Computed values

compound & space group & theory & magnetisation μ0M [T] & spin polarisation at the Fermi level [%] \\
\hline
Ni₆MnV & P4/mmm & r2SCAN & 0.69 & -51 \\